With r²SCAN, we obtain for tetragonal ScMnPt6 (space group P4/mmm) a C_abs/V of a small sphere in water (400–700 nm) of 9.0 μm²/μm³ and a C_abs/V of a small sphere in water (700–1350 nm) of 4.9 μm²/μm³.
With r2SCAN+rVV10, we obtain for monoclinic Y6Te3SeS2 (space group C2/m) a C_abs/V of a small sphere in water (400–700 nm) of 29 μm²/μm³ and a C_abs/V of a small sphere in water (700–1350 nm) of 8.4 μm²/μm³.
Calculations on rhombohedral nickel carbide with r²SCAN yield a C_abs/V of a small sphere in water (400–700 nm) of 16 μm²/μm³ and a C_abs/V of a small sphere in water (700–1350 nm) of 5.8 μm²/μm³.
With r²SCAN, we obtain for orthorhombic Sc2Pd8P (space group Immm) a C_abs/V of a small sphere in water (400–700 nm) of 13 μm²/μm³ and a C_abs/V of a small sphere in water (700–1350 nm) of 5.5 μm²/μm³.
With r²SCAN, we obtain for orthorhombic SrMg10Pd2 (space group Fmmm) a C_abs/V of a small sphere in water (400–700 nm) of 19 μm²/μm³ and a C_abs/V of a small sphere in water (700–1350 nm) of 2.8 μm²/μm³.
With r²SCAN, we obtain for Hf2WB6 (space group P6/mmm) a C_abs/V of a small sphere in water (400–700 nm) of 20 μm²/μm³ and a C_abs/V of a small sphere in water (700–1350 nm) of 4.6 μm²/μm³.
With r²SCAN, we obtain for monoclinic La3Mg7Rh4 (space group C2/m) a C_abs/V of a small sphere in water (400–700 nm) of 18 μm²/μm³ and a C_abs/V of a small sphere in water (700–1350 nm) of 5.1 μm²/μm³.
Calculations on rhombohedral Zr3Pd4 (space group R-3) with r²SCAN yield a C_abs/V of a small sphere in water (400–700 nm) of 15 μm²/μm³ and a C_abs/V of a small sphere in water (700–1350 nm) of 5.6 μm²/μm³.
Calculations on orthorhombic NiSnSe4 (space group Imma) with r²SCAN yield a C_abs/V of a small sphere in water (400–700 nm) of 14 μm²/μm³ and a C_abs/V of a small sphere in water (700–1350 nm) of 5.1 μm²/μm³.
With r²SCAN, we obtain for tetragonal RuSn2 (space group I4/mcm) a C_abs/V of a small sphere in water (400–700 nm) of 14 μm²/μm³ and a C_abs/V of a small sphere in water (700–1350 nm) of 6.1 μm²/μm³.
Calculations on monoclinic Ba3Rh2Ga4 (space group C2/m) with r²SCAN yield a C_abs/V of a small sphere in water (400–700 nm) of 22 μm²/μm³ and a C_abs/V of a small sphere in water (700–1350 nm) of 7.2 μm²/μm³.
Calculations on tetragonal NiRu4Ir4 (space group I4/mmm) with r²SCAN yield a C_abs/V of a small sphere in water (400–700 nm) of 6.6 μm²/μm³ and a C_abs/V of a small sphere in water (700–1350 nm) of 1.6 μm²/μm³.
Calculations on hexagonal ErFe4B (space group P6/mmm) with r²SCAN yield a C_abs/V of a small sphere in water (400–700 nm) of 15 μm²/μm³ and a C_abs/V of a small sphere in water (700–1350 nm) of 4.4 μm²/μm³.
With r²SCAN, we obtain for rhombohedral CaPt4Ga2Al (space group R-3m) a C_abs/V of a small sphere in water (400–700 nm) of 24 μm²/μm³ and a C_abs/V of a small sphere in water (700–1350 nm) of 4.6 μm²/μm³.
Calculations on Mo2RhB2 (space group Immm) with r²SCAN yield a C_abs/V of a small sphere in water (400–700 nm) of 11 μm²/μm³ and a C_abs/V of a small sphere in water (700–1350 nm) of 3.2 μm²/μm³.
With r²SCAN, we obtain for RhBi2 (space group P21/c) a C_abs/V of a small sphere in water (400–700 nm) of 9.0 μm²/μm³ and a C_abs/V of a small sphere in water (700–1350 nm) of 3.6 μm²/μm³.
Calculations on cubic YScAgIn (space group F-43m) with r²SCAN yield a C_abs/V of a small sphere in water (400–700 nm) of 18 μm²/μm³ and a C_abs/V of a small sphere in water (700–1350 nm) of 6.7 μm²/μm³.
Calculations on tetragonal SrAlGe3 (space group I4mm) with r²SCAN yield a C_abs/V of a small sphere in water (400–700 nm) of 11 μm²/μm³ and a C_abs/V of a small sphere in water (700–1350 nm) of 3.5 μm²/μm³.
Calculations on SrMgIr2Ga2 (space group P-3m1) with r²SCAN yield a C_abs/V of a small sphere in water (400–700 nm) of 22 μm²/μm³ and a C_abs/V of a small sphere in water (700–1350 nm) of 4.5 μm²/μm³.
Calculations on Sc8CS4 (space group R-3m) with r²SCAN yield a C_abs/V of a small sphere in water (400–700 nm) of 26 μm²/μm³ and a C_abs/V of a small sphere in water (700–1350 nm) of 7.4 μm²/μm³.
Calculations on orthorhombic Sr3Zn3In (space group Cmcm) with r²SCAN yield a C_abs/V of a small sphere in water (400–700 nm) of 28 μm²/μm³ and a C_abs/V of a small sphere in water (700–1350 nm) of 5.0 μm²/μm³.
Calculations on hexagonal Pa2ScB6C3 (space group P6/mmm) with r²SCAN yield a C_abs/V of a small sphere in water (400–700 nm) of 16 μm²/μm³ and a C_abs/V of a small sphere in water (700–1350 nm) of 7.7 μm²/μm³.
With r²SCAN, we obtain for Sr4Sn5Ge2 (space group P2/m) a C_abs/V of a small sphere in water (400–700 nm) of 14 μm²/μm³ and a C_abs/V of a small sphere in water (700–1350 nm) of 8.9 μm²/μm³.
Calculations on tetragonal ordered Ta0.8Nb0.2Mn (space group P4/mmm) with r²SCAN yield a C_abs/V of a small sphere in water (400–700 nm) of 6.7 μm²/μm³ and a C_abs/V of a small sphere in water (700–1350 nm) of 1.9 μm²/μm³.
With r²SCAN, we obtain for monoclinic Sc2Pt3Cu4 (space group C2/m) a C_abs/V of a small sphere in water (400–700 nm) of 12 μm²/μm³ and a C_abs/V of a small sphere in water (700–1350 nm) of 6.5 μm²/μm³.
Calculations on Cu8ZnIn2 (space group Immm) with r²SCAN yield a C_abs/V of a small sphere in water (400–700 nm) of 26 μm²/μm³ and a C_abs/V of a small sphere in water (700–1350 nm) of 1.4 μm²/μm³.
With r2SCAN+rVV10, we obtain for tetragonal HfCuBi (space group I4/mmm) a C_abs/V of a small sphere in water (400–700 nm) of 12 μm²/μm³ and a C_abs/V of a small sphere in water (700–1350 nm) of 4.0 μm²/μm³.
With r²SCAN, we obtain for tetragonal Ba2Pd4ZnSn3 (space group P-4m2) a C_abs/V of a small sphere in water (400–700 nm) of 33 μm²/μm³ and a C_abs/V of a small sphere in water (700–1350 nm) of 6.0 μm²/μm³.
With r2SCAN+rVV10, we obtain for monoclinic La4Sb2PS (space group P2/m) a C_abs/V of a small sphere in water (400–700 nm) of 11 μm²/μm³ and a C_abs/V of a small sphere in water (700–1350 nm) of 4.5 μm²/μm³.
Calculations on Hf2SnN MAX phase (space group P63/mmc) with r²SCAN yield a C_abs/V of a small sphere in water (400–700 nm) of 14 μm²/μm³ and a C_abs/V of a small sphere in water (700–1350 nm) of 5.2 μm²/μm³.
With r²SCAN, we obtain for PdBiSb (space group P213) a C_abs/V of a small sphere in water (400–700 nm) of 11 μm²/μm³ and a C_abs/V of a small sphere in water (700–1350 nm) of 3.1 μm²/μm³.
With r²SCAN, we obtain for tetragonal TaWMo2 (space group P4/mmm) a C_abs/V of a small sphere in water (400–700 nm) of 11 μm²/μm³ and a C_abs/V of a small sphere in water (700–1350 nm) of 4.1 μm²/μm³.